Crystal & Space group & Case & Theory & Remark & Result \\
\hline
monoclinic Ti$_3$GeO$_8$ & P2/m & - & MACE-MPA-0 (machine-learned potential) & - & compression modulus 194 GPa \\
cuprite-type Ag$_2$O & - & - & PBEsol & - & lowest zone-center optical phonon frequency (negative if imaginary) 43.89 cm⁻¹ \\
InGaAlP3 & Cm & - & r2SCAN & - & volume 22 Å3/atom \\
tetragonal ReMoO$_6$ & P4/mmm & - & PBEsol & doubtful & formation energy per atom -1.8 eV/atom \\
hexagonal Li$_2$AuP & P6$_3$/mmc & - & PBE+D4 & without LO-TO splitting & highest phonon wavenumber at q = 0 (without LO–TO splitting) 464 cm⁻¹ \\
FeZn13 & C2/m & +2% biaxial strain in the (001) plane & PBE & doubtful & energy relative to the unstrained structure 4.616 meV/atom \\
monoclinic Ba$_4$ICl$_7$ & Pm & - & LDA & - & θ$_D$ from the mean sound velocity 201.2 K \\
rhombohedral MgZnO$_2$ & R-3m & -2.4% isotropic strain within the (0001) plane & PBEsol & - & a-axis length 2.935 Å; lattice parameter c 14.84 Å; density ρ 5.476 g/cm^3; ⟨d$_{NN}$⟩ 2.086 Å; shortest center-to-vertex distance in the Zn coordination polyhedron 2.122 Å; maximum first-shell bond length around zinc 2.122 Å \\